Calculated properties

Q: What does ωB97M-V/SMD//B3LYP-D4 give for Si-H bond oxidation by H2SO5 in aqueous solution (Si cluster model SiH(SiH3)2-H) (3 extra waters included explicitly, relative to the preassociated etchant at 1 M, single-step oxidation path) (remark: this method missed its lab check; B3LYP-D4 and ωB97M-V disagree, so the saddle may be misplaced; probably too high, as this functional overestimates saddles with a long O-O bond)?
A: The gas-phase electronic contribution to the activation free energy at 25 °C is 104.3 kJ mol⁻¹, the contribution of implicit solvation to the free energy of activation at 25 °C is -2.5 kJ mol⁻¹, the zero-point vibrational energy (ZPVE) contribution to the Gibbs energy of activation at 25 °C is -4.8 kJ mol⁻¹, the thermal enthalpy contribution to the Gibbs free energy of activation at 25 °C is 2.8 kJ mol⁻¹ and the ΔG‡ − ΔH‡ at 25 °C (entropic term, −TΔS‡) is 45.1 kJ mol⁻¹.

Q: What does harmonic transition-state theory on optB88-vdW//rev-vdW-DF2 give for the reaction SiF* → F* + Si* on Si-terminated C54-TiSi2(111) (remark: the same calculation in rev-vdW-DF2 missed its lab check on barriers; the surface itself rearranges)?
A: The decadic logarithm of the forward rate coefficient in s⁻¹ at 200 °C is 3.5, the decadic logarithm of the forward rate coefficient in s⁻¹ at 300 °C is 5.2, the decadic logarithm of the forward rate coefficient in s⁻¹ at 400 °C is 6.3 and the log10 k_b (s⁻¹ per site, unit coverages) at 300 °C is 5.2.